{"compound": "Hg₂Nb₂O₇", "space_group": "Fd3̄m", "system": "+1% biaxial strain in the (001) plane", "method": "HSE06+D3(BJ)-ATM", "remark": "doubtful: it includes the strain energy of another functional's geometry", "strain energy per atom [meV atom⁻¹]": 4.706}
{"compound": "B2 NiAl", "system": "-1.6% uniaxial strain along [001]", "method": "EAM (force field)", "strain energy per atom [meV atom⁻¹]": 0.731, "uniaxial tensile stress (negative in compression) [GPa]": -1.376}
{"compound": "WTi₃CN₃", "space_group": "P3m1", "system": "+1.5% uniaxial strain along [11-20], other dimensions held", "method": "CHGNet 0.3.0 (machine-learned potential)", "strain energy per atom [meV atom⁻¹]": 2.240, "uniaxial tensile stress (negative in compression) [GPa]": 4.760}
{"compound": "HfZrCSe", "space_group": "R3m", "system": "+1.2% biaxial strain in the (0001) plane", "method": "PBEsol", "strain energy per atom [meV atom⁻¹]": 4.316, "mean in-plane stress (negative in compression) [GPa]": 3.644}
{"compound": "ScAl₂N₃", "space_group": "Cm", "system": "+2.4% uniaxial strain along [100], other dimensions held", "method": "SevenNet-0 (machine-learned potential)", "strain energy per atom [meV atom⁻¹]": 5.452, "uniaxial tensile stress (negative in compression) [GPa]": 6.088}
{"compound": "Cd₂SeTe", "space_group": "P3m1", "system": "+1.5% biaxial strain in the (0001) plane", "method": "PBE", "strain energy per atom [meV atom⁻¹]": 2.746, "mean in-plane stress (negative in compression) [GPa]": 1.001}
{"compound": "Na₆AsPSe₈", "space_group": "P4̄", "system": "+1.5% biaxial strain in the (001) plane", "method": "PBE", "strain energy per atom [meV atom⁻¹]": 0.996, "mean in-plane stress (negative in compression) [GPa]": 0.496}
{"compound": "thortveitite-type Mg₂As₂O₇", "system": "+3% biaxial strain in the (010) plane, other dimensions held", "method": "PBE", "strain energy per atom [meV atom⁻¹]": 15.36, "mean in-plane stress (negative in compression) [GPa]": 6.243}
{"compound": "Ta₃Nb₃Pb₂", "space_group": "R32", "system": "+1.2% biaxial strain in the (0001) plane", "method": "PET-OMAD-S (machine-learned potential)", "strain energy per atom [meV atom⁻¹]": 1.897, "mean in-plane stress (negative in compression) [GPa]": 1.268}
{"compound": "Sr₂TiSnO₆", "space_group": "P4/mmm", "system": "+4.5% shear strain between [110] and [001]", "method": "rigid-ion Morse (force field)", "strain energy per atom [meV atom⁻¹]": 8.410, "tangential stress [GPa]": 4.707}
{"compound": "In₄GaAl₃N₈", "space_group": "Cm", "system": "+1% biaxial strain in the (001) plane", "method": "PET-OMat-S (machine-learned potential)", "strain energy per atom [meV atom⁻¹]": 2.279, "mean in-plane stress (negative in compression) [GPa]": 2.670}
{"compound": "Fe₂CoPd", "space_group": "P4/mmm", "system": "-2.4% biaxial strain in the (001) plane", "method": "PET-OMat-S (machine-learned potential)", "strain energy per atom [meV atom⁻¹]": 4.851, "mean in-plane stress (negative in compression) [GPa]": -2.314}
{"compound": "Ba₈NBi₄F", "space_group": "C2/m", "system": "-0.5% uniaxial strain along [001]", "method": "LDA", "strain energy per atom [meV atom⁻¹]": 0.188, "uniaxial tensile stress (negative in compression) [GPa]": -0.329}
{"compound": "demicheleite-(Cl) (BiSCl)", "space_group": "Pnma", "system": "+3% biaxial strain in the (001) plane", "method": "PBE+D3(BJ)", "strain energy per atom [meV atom⁻¹]": 4.611, "mean in-plane stress (negative in compression) [GPa]": 0.980}
{"compound": "Na2CO3", "space_group": "C2/m", "system": "+3% biaxial strain in the (010) plane", "method": "PET-OMAD-S+D3(BJ) (machine-learned potential)", "strain energy per atom [meV atom⁻¹]": 5.560, "mean in-plane stress (negative in compression) [GPa]": 2.468}
{"compound": "InGaSe₂", "space_group": "R3m", "system": "+2.4% uniaxial strain along [11-20]", "method": "PBE+D3(BJ)", "strain energy per atom [meV atom⁻¹]": 2.845, "uniaxial tensile stress (negative in compression) [GPa]": 1.467}
{"compound": "Nb₃V₃S₈", "space_group": "Pm", "system": "+1.2% biaxial strain in the (100) plane", "method": "MACE-MPA-0 (machine-learned potential)", "strain energy per atom [meV atom⁻¹]": 2.475, "mean in-plane stress (negative in compression) [GPa]": 1.765}
{"compound": "Ru2FeSn", "space_group": "Fm-3m", "system": "+2.4% biaxial strain in the (001) plane, other dimensions held", "method": "SevenNet-l3i5 (machine-learned potential)", "strain energy per atom [meV atom⁻¹]": 20.43, "mean in-plane stress (negative in compression) [GPa]": 8.114}
{"compound": "Ba₂TiSnO₆", "space_group": "P4/mmm", "system": "-1% biaxial strain in the (110) plane", "method": "rigid-ion Morse (force field)", "strain energy per atom [meV atom⁻¹]": 2.806, "mean in-plane stress (negative in compression) [GPa]": -3.397}
{"compound": "h-BN", "system": "+3% uniaxial strain along [1-100], other dimensions held", "method": "GFN1-xTB (tight binding)", "strain energy per atom [meV atom⁻¹]": 20.62, "uniaxial tensile stress (negative in compression) [GPa]": 23.32}
{"compound": "CuSb2GaTe5", "space_group": "P3m1", "system": "+2.4% biaxial strain in the (0001) plane", "method": "PBE+D3(BJ)", "remark": "doubtful", "strain energy per atom [meV atom⁻¹]": 6.604}
{"compound": "HfW", "space_group": "Pm-3m", "system": "+2.4% biaxial strain in the (110) plane", "method": "PET-OMAD-S (machine-learned potential)", "strain energy per atom [meV atom⁻¹]": 10.10, "mean in-plane stress (negative in compression) [GPa]": 3.719}
{"compound": "RuNbO4", "space_group": "Cmmm", "system": "+1.2% biaxial strain in the (001) plane", "method": "MACE-MPA-0 (machine-learned potential)", "strain energy per atom [meV atom⁻¹]": 2.328, "mean in-plane stress (negative in compression) [GPa]": 2.620}
{"compound": "LaY₃O₆", "space_group": "R3", "system": "-0.5% biaxial strain in the (0001) plane", "method": "CHGNet 0.3.0 (machine-learned potential)", "strain energy per atom [meV atom⁻¹]": 0.481, "mean in-plane stress (negative in compression) [GPa]": -0.995}
{"compound": "ZnSiO3", "space_group": "Imm2", "system": "-3% uniaxial strain along [010]", "method": "PET-OMAD-S (machine-learned potential)", "strain energy per atom [meV atom⁻¹]": 7.653, "uniaxial tensile stress (negative in compression) [GPa]": -9.448}
{"compound": "HfGe₄SiN₈", "space_group": "R3m", "system": "+1.6% biaxial strain in the (10-10) plane", "method": "r2SCAN", "strain energy per atom [meV atom⁻¹]": 7.119, "mean in-plane stress (negative in compression) [GPa]": 7.170}
{"compound": "Cd5SeTe4", "space_group": "R3m", "system": "-3.6% biaxial strain in the (0001) plane", "method": "PBEsol", "strain energy per atom [meV atom⁻¹]": 21.31, "mean in-plane stress (negative in compression) [GPa]": -2.817}
{"compound": "Se", "space_group": "P3₁21", "system": "+2% uniaxial strain along [11-20], other dimensions held", "method": "PET-OMAD-S+D3(BJ) (machine-learned potential)", "strain energy per atom [meV atom⁻¹]": 1.939, "uniaxial tensile stress (negative in compression) [GPa]": 1.371}
{"compound": "ScGaP₂O₈", "space_group": "P4̄", "system": "-1% biaxial strain in the (001) plane", "method": "PBE", "remark": "doubtful: it includes the strain energy of another functional's geometry", "strain energy per atom [meV atom⁻¹]": 1.202}
{"compound": "MgCuPCl", "space_group": "Pmm2", "system": "+1.5% uniaxial strain along [100], other dimensions held", "method": "SevenNet-0 (machine-learned potential)", "strain energy per atom [meV atom⁻¹]": 0.407, "uniaxial tensile stress (negative in compression) [GPa]": 0.383}
{"compound": "2H-SiGe", "system": "-3% uniaxial strain along [11-20]", "method": "vdW-DF-C09", "strain energy per atom [meV atom⁻¹]": 9.396, "uniaxial tensile stress (negative in compression) [GPa]": -4.635}
{"compound": "BeCd₄Se₂Te₃", "space_group": "Cm", "system": "-1% uniaxial strain along [001]", "method": "r2SCAN", "strain energy per atom [meV atom⁻¹]": 0.335, "uniaxial tensile stress (negative in compression) [GPa]": -0.312}